| compound | space group | case | functional | V/N [Å3/atom] |
|---|---|---|---|---|
| CsAuBr2Cl | Cm | at 2 GPa | DFT (PBEsol) | 29.2 |